C (Fd-3m) (+1.2% biaxial strain in the (110) plane) was studied in PET-OMAD-S (machine-learned potential), where its energy relative to the unstrained structure equals 5.731 meV per atom and its mean biaxial stress (tension positive) equals 13.36 GPa.
Within SevenNet-0 (machine-learned potential), TiGaSi (Cmcm) (+1.2% biaxial strain in the (001) plane) is found to have an energy relative to the unstrained structure of 1.546 meV per atom and a mean biaxial stress (tension positive) of 1.347 GPa.
Bi2O2Se (I4/mmm, tetragonal) (+1% uniaxial strain along [100]) was studied in r2SCAN+D3(BJ), where its energy relative to the unstrained structure equals 0.729 meV per atom and its axial stress under uniaxial loading (tensile positive) equals 1.287 GPa.
Within vdW-DF, ZrSi2C3 (Imm2, orthorhombic) (-3% uniaxial strain along [010]) is found to have an energy relative to the unstrained structure of 7.737 meV per atom and an axial stress under uniaxial loading (tensile positive) of -6.513 GPa.
Within rigid-ion Morse (force field), BaCu2O2 (I41/amd, tetragonal) (+3% shear strain between [100] and [001]) is found to have an energy relative to the unstrained structure of 0.679 meV per atom and a shear stress component of 0.451 GPa.
NH4At (Imm2, orthorhombic) (-2% biaxial strain in the (001) plane) was studied in r²SCAN, where its energy relative to the unstrained structure equals 0.895 meV per atom and its mean biaxial stress (tension positive) equals -0.428 GPa.
LuSc3S4F4 (I4mm, tetragonal) (+2.25% biaxial strain in the (110) plane) was studied in OFR2, where its energy relative to the unstrained structure equals 7.920 meV per atom and its mean biaxial stress (tension positive) equals 4.055 GPa.
MgCd2Zn4O7 (Cm, monoclinic) (+1% biaxial strain in the (001) plane, other dimensions held) was studied in PBEsol, where its energy relative to the unstrained structure equals 2.356 meV per atom and its mean biaxial stress (tension positive) equals 3.465 GPa.
O1-NiO2 (+1.6% uniaxial strain along [1-100]) was studied in vdW-DF2 (remark: doubtful: it relaxed to a cell whose proportions differ from the given one's by over 8%), where its energy relative to the unstrained structure equals 2.030 meV per atom and its axial stress under uniaxial loading (tensile positive) equals 4.315 GPa.
B2 CoGa (-1% uniaxial strain along [001]) was studied in PET-OMAD-S (machine-learned potential), where its energy relative to the unstrained structure equals 0.239 meV per atom and its axial stress under uniaxial loading (tensile positive) equals -0.802 GPa.
Ag5Al (P4/mmm) (-1.5% uniaxial strain along [100]) was studied in PET-OMAD-S (machine-learned potential), where its energy relative to the unstrained structure equals 1.251 meV per atom and its axial stress under uniaxial loading (tensile positive) equals -1.681 GPa.
Within r²SCAN, CsKWO2F4 (Cm, monoclinic) (-1.5% biaxial strain in the (001) plane) is found to have an energy relative to the unstrained structure of 1.168 meV per atom and a mean biaxial stress (tension positive) of -0.702 GPa.
Within PBEsol, BaCu2HfS4 (I222, orthorhombic) (+2.4% uniaxial strain along [100]) is found to have an energy relative to the unstrained structure of 2.724 meV per atom and an axial stress under uniaxial loading (tensile positive) of 1.615 GPa.
Within BEEF-vdW, BN (Fmm2, orthorhombic) (+5.4% shear strain between [001] and [010]) (remark: doubtful: it relaxed to a cell whose proportions differ from the given one's by over 8%) is found to have an energy relative to the unstrained structure of -0.100 meV per atom and a shear stress component of -0.055 GPa.
Within r²SCAN, MgCN2 (R-3m, rhombohedral) (+1.5% biaxial strain in the (0001) plane) is found to have an energy relative to the unstrained structure of 2.315 meV per atom and a mean biaxial stress (tension positive) of 2.634 GPa.
Within PBEsol+D3(BJ), IO2F (Cc, monoclinic) (+2% biaxial strain in the (010) plane) (remark: doubtful: this method may have relaxed the cell to another structure than the given one) is found to have an energy relative to the unstrained structure of 2.799 meV per atom and a mean biaxial stress (tension positive) of 1.579 GPa.
3R-MoS2 (-0.8% biaxial strain in the (0001) plane) was studied in rev-vdW-DF2, where its energy relative to the unstrained structure equals 1.980 meV per atom and its mean biaxial stress (tension positive) equals -2.226 GPa.
InAl3P2As2 (R3m, rhombohedral) (-1% biaxial strain in the (0001) plane) was studied in r²SCAN, where its energy relative to the unstrained structure equals 2.486 meV per atom and its mean biaxial stress (tension positive) equals -1.759 GPa.
Mg3Nb2O8 (C2/m, monoclinic) (-3% uniaxial strain along [001]) was studied in r²SCAN, where its energy relative to the unstrained structure equals 5.048 meV per atom and its axial stress under uniaxial loading (tensile positive) equals -4.516 GPa.
Within MEAM (force field), 10H-SiC (P3m1, trigonal) (-0.5% biaxial strain in the (10-10) plane) is found to have an energy relative to the unstrained structure of 0.791 meV per atom and a mean biaxial stress (tension positive) of -2.460 GPa.
Ag2BiAsO6 (C2, monoclinic) (-1.2% uniaxial strain along [100]) was studied in LDA, where its energy relative to the unstrained structure equals 0.837 meV per atom and its axial stress under uniaxial loading (tensile positive) equals -1.674 GPa.
PtO2 (P63mc) (+2% biaxial strain in the (0001) plane) was studied in rev-vdW-DF2, where its energy relative to the unstrained structure equals 11.74 meV per atom and its mean biaxial stress (tension positive) equals 7.959 GPa.
Within r²SCAN, BaCa2Br6 (P-31m, trigonal) (+1.2% uniaxial strain along [0001]) is found to have an energy relative to the unstrained structure of 0.213 meV per atom and an axial stress under uniaxial loading (tensile positive) of 0.154 GPa.
Within PBEsol, zircon-type BiVO4 (+1.5% biaxial strain in the (001) plane) is found to have an energy relative to the unstrained structure of 3.511 meV per atom and a mean biaxial stress (tension positive) of 2.527 GPa.
stannite Cu2ZnSnSe4 (-0.8% uniaxial strain along [110]) was studied in PBEsol, where its energy relative to the unstrained structure equals 0.302 meV per atom and its axial stress under uniaxial loading (tensile positive) equals -0.545 GPa.
Within PET-OMAD-S (machine-learned potential), ZrNi2Si2 (I4/mmm, tetragonal) (+0.75% uniaxial strain along [001]) is found to have an energy relative to the unstrained structure of 0.222 meV per atom and an axial stress under uniaxial loading (tensile positive) of 0.868 GPa.
Within PET-OMat-S (machine-learned potential), InAl2B2As5 (R3m, rhombohedral) (+1.12% shear strain between [11-20] and [0001]) is found to have an energy relative to the unstrained structure of 0.244 meV per atom and a shear stress component of 0.364 GPa.
Within r²SCAN, Ga2MoWO8F2 (P-4m2) (+1.6% uniaxial strain along [100], other dimensions held) is found to have an energy relative to the unstrained structure of 2.400 meV per atom and an axial stress under uniaxial loading (tensile positive) of 3.628 GPa.
Mg4ZnS3Se2 (R3m, rhombohedral) (+1% biaxial strain in the (0001) plane, other dimensions held) was studied in vdW-DF-cx, where its energy relative to the unstrained structure equals 2.009 meV per atom and its mean biaxial stress (tension positive) equals 1.306 GPa.
Within PBEsol, AgVF6 (C2/m) (-1% uniaxial strain along [010]) is found to have an energy relative to the unstrained structure of 0.054 meV per atom and an axial stress under uniaxial loading (tensile positive) of -0.088 GPa.
TaInS2 (P-6m2, hexagonal) (+2.4% uniaxial strain along [0001]) was studied in TM (remark: doubtful), where its energy relative to the unstrained structure equals 5.168 meV per atom.
wurtzite AlN (P63mc) (+3.38% shear strain between [0001] and [11-20]) was studied in r²SCAN, where its energy relative to the unstrained structure equals 4.572 meV per atom and its shear stress component equals 4.162 GPa.